gas-phase reaction Si(CH3)3(OCH3) + cyclo[OSiH2OSiH2OSiH2] → Si(CH3)3(OSiH2OSiH2OSiH2OCH3), second reactant: a molecular model of a siloxane ring of three Si; surface modeled: silica by transition-state theory with Eckart tunneling on PW6B95-D3(BJ)//ωB97X-D3(BJ) (remark: not checked against measurements) → log10 k_HPL at 100 °C (k in cm³/molecule/s) -29.4, log10 k_HPL at 200 °C (k in cm³/molecule/s) -26.6, log10 k_HPL at 300 °C (k in cm³/molecule/s) -24.7, log10 k_HPL at 400 °C (k in cm³/molecule/s) -23.4
gaseous SnMe(OMe)2, name: dimethoxo(methyl)tin by ωB97X-D3(BJ) → Hirshfeld charge of the tin atom 0.53 e, methyl ligand Hirshfeld charge q(Me) -0.04 e, net charge of each methoxo ligand from Hirshfeld analysis -0.25 e, integrated spin density on the Sn atom (Hirshfeld partitioning) 0.60, Hirshfeld spin population on the methyl ligand 0.17, net Hirshfeld spin per methoxy fragment 0.11
threefold-coordinated Ga atom with one dangling bond and three N neighbours, near the interface between Si3N4 and the polar faces of GaN, 0.6 Å into the GaN from interface 1, the Ga face, (0001), of GaN against Si3N4, total charge 0, reaction: Ga• + H2 → Ga-H + H by r2SCAN+rVV10 (remark: one path at one site in one model; a route with other bond changes is lower; the released atom ends up bonded, not free; an end point may not be fully relaxed; not checked against measurements) → energy of the transition state relative to the final state 0.30 eV
amorphous phase of InGaZnO4 (3 K/ps quench), O atom (bonded to 1 In and 2 Ga; 3.46 Å from the defect) at interstitial H (charge -1; as a hydroxyl; nearest metals Ga at 2.4 Å, In at 2.5 Å, In at 2.8 Å, In at 3.2 Å and Zn at 3.3 Å) by HSE06 on r2SCAN geometries (remark: such values missed their lab check; a learned potential made the glass; it may ionize in a larger cell; metals trap two of the electrons, and in HSE06 such forms are almost never as stable as charge +1; includes a lasting rearrangement of the glass) → ¹⁷O QCC (C_Q) 5.15 MHz
HCHO adsorbed on α-cristobalite SiO2(101) with 4.9 single silanols per nm², coverage 0.61 per nm², intact by rev-vdW-DF2//r2SCAN+rVV10 (remark: the same calculation in r2SCAN+rVV10 missed its lab check; at best metastable, as a reacted form is lower in r2SCAN+rVV10) → E_ads (negative for stable adsorption) -0.52 eV
gaseous Ti(OMe)3, name: trimethoxotitanium by ωB97M-V//ωB97X-D3(BJ) → ΔE for cation relaxation from the neutral equilibrium structure -0.34 eV
H at an interstitial site in amorphous In-Ga-Zn oxide (In:Ga:Zn = 4:2:3 at. ratio), S5 (168-atom structural model) by r²SCAN (remark: a learned potential made the glass; not checked against measurements; the RPA puts such levels lower in energy; the trap may ionise in a larger cell) → (+1/-1) charge transition level below the conduction band minimum, between the most stable site of each charge state -1.04 eV
reaction TiCl4* + SiCl3* → TiCl3* + SiCl4* on Si-terminated C49-TiSi2(021) (axes a < c < b) by r2SCAN+rVV10//rev-vdW-DF2 (remark: this method puts whole depositions too far uphill; the surface itself rearranges) → surface reaction energy ΔE, each adsorbate in its own cell -0.26 eV
gaseous ZrCl4⁻, doublet, anion of: zirconium tetrachloride by ωB97X-D3(BJ) → Hirshfeld charge of the zirconium atom 0.35 e, Hirshfeld charge q(Cl) per atom -0.34 e, integrated spin density on the Zr atom (Hirshfeld partitioning) 0.84, per-atom Cl Hirshfeld spin population 0.04
perovskite SrHfO3 with 1 Ga for Hf and 1 Nb for Hf in 8 formula units, lowest arrangement found, stress-free, space group P-1, pseudocubic axes a ≤ b ≤ c by PBEsol on r2SCAN+rVV10 geometries (remark: this method missed its lab check) → aa component of the electronic dielectric tensor 4.57, electronic dielectric constant ε∞ along b 4.58, clamped-ion dielectric constant in the c direction 4.55
HfF4 on NH-terminated TiN(111), with 1 ML NH in the next-layer N sites, adsorbed without dissociation, 1.08/nm² by rev-vdW-DF2 (remark: not checked against measurements; an idealized termination) → E_ads (negative for stable adsorption) -1.07 eV
Al3 Ti1 [I4/mmm], F_{i}, lowest-energy site, F coordinated by 2 Al and 1 Ti, relative to gas-phase F2 by r2SCAN+rVV10 on rescaled r2SCAN geometries (remark: not checked against measurements) → dissolution energy neglecting zero-point vibrations -1.50 eV, heat of solution with the ZPE correction calculated in r2SCAN -1.47 eV
cyclic surface species [CH(SiCl3)CHCHCHCH] on the Si termination of NbSi2(10-12) by optB88-vdW//rev-vdW-DF2 (remark: the same calculation in rev-vdW-DF2 missed its lab check) → adsorption energy (negative values indicate binding) -1.38 eV, formation energy w.r.t. HCl(g) + SiH4(g) + CH4(g) + H2(g) 1.94 eV
clean RuAl(110), surface Al atom (bonded to 6 Ru and 3 Al, and to Ru of the adsorbate; 0.1 Å above the adsorbate-free surface's top heavy atom) beside intact adsorbed Ru(EtCp)2, coverage 1.00 × 10¹⁴ cm⁻² by RPBE ΔSCF on r2SCAN+rVV10 geometries (remark: its lab check passed, but had no case like this; partly dissociated, with a bond stretched by over 18%; its calibration, in a metal, may not carry over; at best metastable, as a reacted form is lower) → Al 2p3/2 XPS peak position on a Fermi-referenced binding-energy scale calibrated with one measured line 71.98 eV
Σ9 (110) twist grain boundary in bcc Mo by PBEsol (remark: the same calculation in r2SCAN missed its lab check) → excess energy of the grain boundary per unit area 1.167 J m⁻²
CH3CH2CH* → CH3CH2C* + H* on the Ni/Si-terminated NiSi(010) surface (lattice parameters b < a < c) by RPBE//rev-vdW-DF2 → intrinsic activation energy of the surface step, from the adsorbed reactant 0.89 eV